r2SCAN+rVV10 on rescaled PBEsol geometries run on cubic cobalt (Fm3̄m), N atom adsorption on the (111) surface, vicinal (332) face without reconstruction, 11.3 Å terraces separated by close-packed B ledges (triangular microfacets), one N per 7.3 Å of ledge, occupying an hcp hollow at the centre of the terrace and bonding to 3 terrace Co finished: N site moment, m(N) = 0.1 Bohr magnetons
r2SCAN meta-GGA run on cubic silicon (Fd3̄m), nitrogen replacing silicon at the intrinsic stacking fault on the (111) plane, defect charge 0, associated charge carrier included, high-doping limit finished: μ(N) at the nearest site to the fault plane = 0.05 Bohr magnetons, magnetic moment of the nitrogen atom at a site remote from the fault plane = 0.06 Bohr magnetons